[PBEsol on HSE06 geometries] zinc-blende InP (space group F4̄3m), V(In) center, charge -2, spin 1/2, about C3v symmetry, nucleus: P with 3 In at 2.56 Å, with the most spin (remark: the isotropic part lacks core polarization; in a test radical the isotropic part was over 25% off the all-electron value): isotropic ³¹P hyperfine coupling constant = 253 MHz, axial hyperfine parameter b of phosphorus-31 (with A∥ = a + 2b) = 179 MHz
[rev-vdW-DF2] surface dissociation step CH₃CN* + * → CH₂CN* + H* on Co/Si-terminated CoSi(100): dTS(C-H), breaking bond = 1.56 Å, magnitude of the imaginary frequency at the transition state in the rigid-slab approximation = 873 cm^-1, q_Bader(ads) at the TS = -0.42 e, zero-point energy correction to the forward activation energy = -0.15 eV
[r2SCAN] sapphire (Al₂O₃), Hᵢ center, defect charge of -1 (remark: such values missed their lab check): O 1s core-electron binding energy shift ΔCEBE referenced to defect-free bulk (initial-state model, mean of 6 atoms at a distance of 2.1 Å from the defect centre) = -0.53 eV, initial-state O 1s BE shift vs. pristine bulk (one atom, 3.3 Å from defect center) = -0.30 eV, O 1s core-electron binding energy shift ΔCEBE referenced to defect-free bulk (initial-state model, mean of 6 atoms at a distance of 3.5 Å from the defect centre) = -0.54 eV
[ωB97M-V//ωB97X-D3(BJ)] gas-phase dissociation Ta(iPr)Cl4⁺ → Ta(iPr)Cl3⁺ (rearranged) + Cl (remark: not checked against measurements): reaction energy for dissociation at 0 K = 1.96 eV
[r²SCAN+rVV10 on rev-vdW-DF2 geometries] bare W(110), ordered monolayer of the phosphonic acid C10H6F17O3P (R-PO(OH)2 → RPO3H* + ½ H2, R = 1H,1H,2H,2H-perfluorodecyl), 2.36 molecules per nm², 1 per cell (remark: not checked against measurements): reaction energy per molecule relative to the uncoated surface and gas-phase molecules (negative = favorable) = -3.42 eV, work function of the surface without the monolayer = 5.01 eV
[binary-encounter-Bethe (BEB) theory on Hartree-Fock orbitals with an ωB97M-V threshold] gaseous TaO2Cl, name: chlorodioxotantalum (remark: not checked against measurements; Hartree-Fock's electronic state may differ from DFT's): electron collisional ionisation rate coefficient in a Maxwellian plasma with kT_e = 2 eV = 1.1e-16 m³/s, electron collisional ionisation rate coefficient in a Maxwellian plasma with kT_e = 3 eV = 1.2e-15 m³/s, electron collisional ionisation rate coefficient in a Maxwellian plasma with kT_e = 5 eV = 9.8e-15 m³/s, electron collisional ionisation rate coefficient in a Maxwellian plasma with kT_e = 10 eV = 5.8e-14 m³/s
[HSE06+rVV10 on r²SCAN+rVV10 geometries] one Bi atom on free-standing graphene with a divacancy (remark: the same calculation in r2SCAN+rVV10 missed its lab check): depth of the deepest binding site below the free-atom energy (positive if bound) = 3.38 eV, energy at the penetration transition state, referenced to the free atom = -1.07 eV, ΔE_min (ref. adatom on pristine sheet) = -3.18 eV, ΔETS for passing through the sheet (ref. adatom on pristine sheet) = -0.87 eV
[HSE06 on r²SCAN geometries] amorphous oxide of In and Ga in the atomic ratio 3:1, O atom (bonded to 3 In and 1 Ga; 3.77 Å from the defect) at interstitial H (charge -1; as a hydroxyl; nearest metals In at 2.6 Å, In at 2.8 Å, In at 2.8 Å, In at 2.9 Å and Ga at 3.0 Å) (remark: such values missed their lab check; a learned potential made the glass; the structure isn't a minimum in HSE06; it may ionize in a larger cell; metals trap two of the electrons, and in HSE06 such forms are almost never as stable as charge +1; includes a lasting rearrangement of the glass): C_Q(¹⁷O) = -2.90 MHz
[r²SCAN+rVV10] In₂S₃ analogue of monolayer α-In₂Se₃, +4% in-plane biaxial strain, relaxed starting from a polar phase, metal coordination number 4 in the lower sublayer and 6 in the upper (remark: not checked against measurements): lattice constant = 4.024 Å, thickness measured from the bottom atomic plane to the top atomic plane = 6.15 Å, height of the middle anion above the metals' mean = 0.403 Å, P_2D (out of plane, positive upward) = -13.71 pC/m, electric potential of the vacuum above relative to the vacuum below = -1.549 V, mean in-plane 2D stress (positive if tensile) = 4.14 N/m
[RPBE on r²SCAN+rVV10 geometries] orthorhombic (Pca2_1) Hf₀.₅Zr₀.₅O₂(001) ferroelectric capacitor with Ti-terminated TiC(111) electrodes at zero bias, 8 cation layers, ordered alloy, rock-salt TiC strained to match the film, abrupt interfaces, single domain, polarization referenced to cubic fluorite (remark: the same calculation in r2SCAN+rVV10 missed its lab check; includes any change in the interface's bonding): electron barrier change ΔΦn upon polarization switching (away from the electrode minus toward it) = 0.22 eV
[DLPNO-CCSD(T)/CBS//B3LYP-D4 plus ωB97M-V/SMD solvation] breaking of the Ge-O bond in a cluster model of SiGe oxide, Ge(OH)₃-OSiH₃, on reaction with HF in the aqueous phase, with 3 extra explicit water molecules and 1 M etchant, via an associative route (remark: this method missed its lab check): Gibbs free energy barrier at 25 °C (largest rise from the reactants or any preceding minimum) = 47.9 kJ mol⁻¹, log10 of the Eyring rate constant per bond (s⁻¹) at 25 °C and 1 M etchant = 4.4
[HSE06 on r²SCAN geometries] amorphous InGaZnO4 of low density (5.53 g/cm³), Ga atom (bonded to 4 O; 3.89 Å from the defect) at an O vacancy holding one H (charge -1; as H on metal; the missing O was bonded to 1 In, 1 Ga and 1 Zn; nearest metals Zn at 1.8 Å, In at 2.4 Å, Ga at 2.8 Å, In at 2.9 Å and Zn at 3.0 Å) (remark: such values missed their lab check; a learned potential made the glass; metals trap two of the electrons, and in HSE06 such forms are almost never as stable as charge +1; includes a lasting rearrangement of the glass): ⁷¹Ga C_Q = -16.7 MHz
[r²SCAN ΔSCF on HSE06 geometries] Si₃N₄ layer on the (111) surface of silicon, N atom (bonded to 1 H at 1.02 Å and 2 Si at 1.70 to 1.73 Å; 0.9 Å into the amorphous Si3N4 from the interface) in a stack (remark: atoms' shifts narrowly missed their lab check; one small model of the interface): N 1s binding energy shift relative to the average inside the amorphous Si₃N₄ = -0.41 eV
[r²SCAN-D4//PBE0-D3(BJ)] gas-phase reaction GeH2Br2 → GeHBr2 + H: BDE_298 = 314.2 kJ mol⁻¹
[r2SCAN] single F-for-O substitution in an amorphous oxide with cation composition In:Ga:Zn = 1:3:6, site-averaged value (remark: a learned potential made the glass; not checked against measurements): ΔE for filling V_O with ½F₂ (q = 0 → +1, EF = E_CBM, negative if favorable) = -4.53 eV, ΔE for filling V_O with ½F₂ (q = +2 → +1, EF = E_CBM, negative if favorable) = -4.52 eV
[rev-vdW-DF2 with HSE06 band edges] 2H-MoTe₂ (space group P6₃/mmc), P(Te) center, μi = μi(pure element) for every species (remark: not checked against measurements): defect formation energy with EF halfway between the VBM and CBM = 0.41 eV, stable charge state q at midgap EF = -1 e
[r²SCAN-D4//ωB97X-D3(BJ)] the gas-phase reaction Hf(CH3)2Cp2 + cyclo[OSiH2OSiH2] → Hf(OSiH2OSiH2(cyclo[CHCHCHCHCH]))(CH3)2Cp, second reactant: a molecular model of a siloxane ring of two Si; surface modeled: silica (remark: not checked against measurements): 298 K reaction enthalpy = -70.6 kJ mol⁻¹
[r2SCAN] wurtzite GaN doped with 50% Sc on the cation sites, (0001) thin film, in-plane biaxial strain 0%, one Ga₂₄Sc₂₄N₄₈ quasirandom supercell, homogeneous ferroelectric switching along the path through the planar h-BN-like configuration (remark: not checked against measurements): ΔEsw (switching barrier) = 188.7 meV per formula unit, energy of the switched state relative to the initial state, with the dopant sites unchanged = 1.7 meV per formula unit
[r²SCAN+rVV10] a free-standing (001) film of 4 cation layers cut from polar orthorhombic (Pca21) Hf0.5Zr0.5O2, polar axis c, Hf and Zr in alternate planes, in-plane lattice relaxed, with areas as cut, bare, faces named by its polarization as cut (remark: not checked against measurements; the film left that phase as it relaxed, and what it became depends on the search): mean M–(μ_2-O) bond distance on the face with positive bound charge = 1.97 Å, average Bader charge on O atoms bonded to 2 cations at the positively polarized surface = -1.24 e, mean M–(μ_4-O) bond distance on the face with positive bound charge = 2.22 Å, average Bader charge on O atoms bonded to 4 cations at the positively polarized surface = -1.37 e
[ωB97M-V/C-PCM//B3LYP-D4 with no outer waters and a literature proton hydration energy] the aqueous half-reaction [Cr(OH)(H2O)5]²⁺ + e⁻ ⇌ [Cr(OH)(H2O)4]⁺ + H2O (remark: the same calculation in ωB97M-V/SMD missed its lab check): standard potential E° vs. SHE = 0.14 V
[r²SCAN+rVV10] bare, unpassivated (110) RuAl, C atom (bonded to 3 H and C; one of 2 alike) of intact adsorbed SiH3(NEt2), adsorbed at a surface density of 1.00 × 10¹⁴ per cm² (remark: at best metastable, as a reacted form is lower): C–H bond length = 1.09 Å, C–C bond length = 1.51 Å, height above the topmost non-hydrogen atom of the adsorbate-free surface = 3.6 Å
[r²SCAN+rVV10] ZrO₂:(La,F) in the polar Pca2₁ phase, 6.25% cation-site La and 3.12% anion-site F, fully relaxed Zr₃₀La₂O₆₂F₂ supercell, one special quasi-random structure (remark: not checked against measurements): unit-cell parameter a = 5.308 Å, cell length b = 5.104 Å, c-axis lattice parameter = 5.130 Å
[ωB97M(2) with measured sublimation enthalpies] MoF₆(g) + 6 Zn(C₂H₅)₂(g) → Mo(s) + 6 Zn(C₂H₅)F(g) + 6 C₂H₄(g) + 3 H₂(g) (remark: the same calculation in ωB97M-V missed its lab check): reaction enthalpy ΔH at T = 298 K = 1.63 eV
[LAK on r²SCAN geometries] a-InGaZnO (In:Ga:Zn = 4:2:3), In atom (bonded to 5 O and 1 H; to 5 O without the defect; 1.98 Å from the defect) at an O vacancy holding one H (charge -1; as H on metal; the missing O was bonded to 2 In and 1 Zn; nearest metals In at 1.7 Å, In at 2.1 Å, Zn at 2.1 Å, In at 3.4 Å and In at 3.5 Å) (remark: such values missed their lab check, which had only other elements; a learned potential made the glass; metals trap two of the electrons, and in HSE06 such forms are almost never as stable as charge +1): quadrupole coupling constant C_Q of ¹¹⁵In = -139 MHz
[B2GP-PLYP-D3(BJ)//ωB97X-D3(BJ)] the gas-phase dissociative ionization e⁻ + BCl2(NEt2) → BCl2 + NEt2⁺ (rearranged) + 2 e⁻ (remark: not checked against measurements): thermochemical onset at 0 K = 10.41 eV
[RPBE on r²SCAN geometries] interstitially incorporated Li in amorphous Ru₅₀Ta₅₀, starting positions at the largest voids, after relaxation, mean over sites (remark: not checked against measurements; a learned potential made the glass): solution energy relative to bulk Li = 0.89 eV
[r²SCAN on r²SCAN+rVV10 geometries] amorphous SiO₂ bearing 4.1 OH groups per square nanometer, surface O atom (bonded to Si, and to W of the adsorbate; 0.4 Å below the adsorbate-free surface's top heavy atom; one of 3 alike) beside the adsorbed product of the step O-H* + (O)2WF4* → (O)3WF3* + HF (earlier: WF6 binds at O-H and loses F as HF, then the grafted group loses F as HF to another O-H), adsorbed at a surface density of 0.69 × 10¹⁴ per cm² (remark: one small patch, and a learned potential made the glass; the surface is metastable, as it has a lower form; the product may have lower forms): initial-state Bader charge of O (no core hole) = -1.31 e, Bader charge of O with the core hole (hole charge included) = -0.79 e, range of initial-state O 1s core-level shifts among like atoms (max − min) = 0.36 eV
[PBEsol] o-HfO₂:Ce (Pca2₁, 12.5% of cations) with the dopants filling successive neighbouring cation planes stacked along [100], free of stress, Hf₂₈Ce₄O₆₄ per cell, coherent 180° polarization switching through the tetragonal (t) phase (remark: not checked against measurements; the tetragonal structure is no minimum here, so the path may pass by others): ΔEsw (switching barrier) = 54.3 meV per formula unit, energy of the switched state relative to the initial state, with the dopant sites unchanged = -0.1 meV per formula unit, switched charge density along c divided by two (Ps) = 50.6 μC cm⁻²
[ωB97M-V/SMD//B3LYP-D4] reaction H₂O₂ + Sn(OH)₃(OIn(OH)₂(H₂O)) → Sn(OH)₃(OOH) + In(OH)₃(H₂O) in aqueous solution, un-ionized molecules at 1 M in pure water, without explicit solvation (remark: checked against only a few measurements): change in Gibbs energy on reaction at 25 °C = 19.0 kJ mol⁻¹, ΔE_rxn (electronic) = 42.2 kJ mol⁻¹
[harmonic transition-state theory on r²SCAN+rVV10//rev-vdW-DF2] surface dissociation step AlCl₂F* + * → AlClF* + Cl* on Al/Rh-terminated RhAl(110) (remark: the same calculation in rev-vdW-DF2 missed its lab check on barriers; the saddle has no imaginary mode on a rigid slab): log10(kf/s⁻¹) at 200 °C = 12.1, log10(kf/s⁻¹) at 300 °C = 12.3, log10(kf/s⁻¹) at 400 °C = 12.4, common logarithm of the rate constant of the back reaction in s⁻¹ per site, at 300 °C and unit coverages = 10.8, log10 of the fraction of gas-phase collisions with the surface that lead to reaction at 300 °C = 0.0
[PBE0-D3(BJ)//ωB97X-D3(BJ)] the gas-phase ion-pair formation e⁻ + HtBu-amd → (CH3)3CNHC(CH2)NC(CH3)3⁺ (rearranged) + H⁻ + e⁻, parent molecule: N,N'-di-tert-butylacetamidine (remark: not checked against measurements): thermochemical onset at 0 K = 9.06 eV
[ωB97M-V/SMD//B3LYP-D4] B–O bond cleavage in B(OH)₂-OSi(OH)₃ (a borosilicate glass cluster model) by HCl in aqueous solution, +3 explicit H2O, [preassociated etchant] = 1 M, direct path, no adduct, not the lowest found (remark: this method missed its lab check): Gibbs free energy barrier at 25 °C (largest rise from the reactants or any preceding minimum) = 93.7 kJ mol⁻¹